Computed values

Calculations on MoSe2Te2W (Cm) with DFT (LDA) yield an electron effective mass m* of 0.53 mₑ.

With r²SCAN+SOC, we obtain for BiCa2MgSb (Cmc21) an electron effective mass m* of 0.31 mₑ.